Al<sub>3</sub>Fe<sub>2</sub>La [P6/mmm] by r²SCAN -> interband imaginary permittivity ε″ at 3 eV 12, interband imaginary permittivity ε″ at 5 eV 9.1
La2Cu3GaSn4 [P-4m2] by r²SCAN -> interband imaginary permittivity ε″ at 0.5 eV 68, interband imaginary permittivity ε″ at 0.75 eV 53, interband imaginary permittivity ε″ at 1 eV 37, interband imaginary permittivity ε″ at 1.25 eV 31, interband imaginary permittivity ε″ at 1.5 eV 27, interband imaginary permittivity ε″ at 2 eV 23
Ti<sub>3</sub>AgSe<sub>6</sub> [R-3] by r²SCAN -> interband imaginary permittivity ε″ at 3 eV 8.1, interband imaginary permittivity ε″ at 5 eV 7.0
La4Pt2Cu5 [P2/m] by r²SCAN -> interband imaginary permittivity ε″ at 0.5 eV 80, interband imaginary permittivity ε″ at 0.75 eV 49, interband imaginary permittivity ε″ at 1 eV 34, interband imaginary permittivity ε″ at 1.25 eV 28, interband imaginary permittivity ε″ at 1.5 eV 21, interband imaginary permittivity ε″ at 2 eV 13